Calculated properties

| crystal | case | theory | remark | minimum segregation energy over all sites, relative to a substitutional site in bulk NiSi (negative if bound) [eV] |
|---|---|---|---|---|
| Ti substituting for Si at the (110) twin boundary in MnP-type NiSi | one solute atom per 0.68 nm² | r2SCAN meta-GGA | not checked against measurements | -0.95 |